First-principles data

At the PBEsol+SOC level, the point defect $\mathrm{Fe_{Mg}}$ in α-Mg$_{2}$C$_{3}$ (1 out of 16) shows a total spin moment per cell of 3.999 Bohr magnetons, a highest spin magnetic moment among all atomic sites of 3.157 Bohr magnetons and a magnitude of the largest atomic orbital magnetic moment of 0.117 Bohr magnetons.